Calculated properties

crystal & space group & case & method & result \\
\hline
SrFe2PAs & I4mm & Pb substituting for As, 1 in 5 & WC & density of states within about 0.4 eV of the Fermi level 0.752 states/eV per atom \\
hexagonal V3S4 & No. 176 & - & r2SCAN meta-GGA & density of states within about 0.4 eV of the Fermi level 0.508 states/eV per atom \\
monoclinic Au2Ag3In2 & No. 12 & substitutional Cu on the Ag site (next to 5 Ag, 4 Au and 3 In), 1 out of 12 & DFT (PBEsol) & density of states within about 0.4 eV of the Fermi level 0.268 states/eV per atom \\
δ3-MoN & - & substitutional Al on the Mo site (site 1 of 2), 1 out of 16 & DFT (PBEsol) & density of states within about 0.4 eV of the Fermi level 0.443 states/eV per atom \\
Sc3Ru2IrAl3 & P-62m & neutral Ru vacancy, 27-atom cell & SOGGA & density of states within about 0.4 eV of the Fermi level 0.653 states/eV per atom \\
trigonal AuIn2 & No. 157 & - & HSE12s & density of states within about 0.4 eV of the Fermi level 0.354 states/eV per atom \\
tetragonal Zr2GeAsTe2 & No. 115 & - & rev-vdW-DF2 & density of states within about 0.4 eV of the Fermi level 0.360 states/eV per atom \\
trigonal W3VS7Se & No. 156 & substitutional Sb on the Se site, 1 out of 4 & r2SCAN meta-GGA & density of states within about 0.4 eV of the Fermi level 0.200 states/eV per atom; largest spin moment on one atom 0.931 μB \\
tetragonal Mg2Rh2Zn & No. 127 & neutral vacant Zn site, simulation box of 40 atoms & r2SCAN meta-GGA & density of states within about 0.4 eV of the Fermi level 0.569 states/eV per atom \\
cubic ScPtCuSn & No. 216 & - & mBEEF & density of states within about 0.4 eV of the Fermi level 0.319 states/eV per atom \\
orthorhombic MgScZr2 & No. 25 & - & HSE06 hybrid DFT & density of states within about 0.4 eV of the Fermi level 0.761 states/eV per atom \\
monoclinic Ge6Si3C & No. 8 & - & GFN1-xTB (tight binding) & density of states within about 0.4 eV of the Fermi level 0.114 states/eV per atom \\